DFT results

a-InGaZnO<sub>4</sub> (6.9 OH/nm²), F atom (bonded to B, and to Ga of the surface) of intact adsorbed BF3, coverage = 0.86/nm2 | r²SCAN on r²SCAN+rVV10 geometries (remark: one small patch, and a learned potential made the glass; the surface is metastable, as it has a lower form; partly dissociated, with a bond stretched by over 18%; a bond of the surface opens) | Bader charge of F (ground state) -0.80 e | Bader charge of F (with the core hole, counting its charge) -0.03 e | adsorbate's gain of Bader electrons with the core hole (which overstates the charge transfer) 0.20